## TiSiC2 [P3m1]
PBE results
volume: 11.8 Å³/atom

## tantalum tungsten chromium nitride (Ta3W2Cr3N4) [P4mm]
PBE results
volume: 11.5 Å³/atom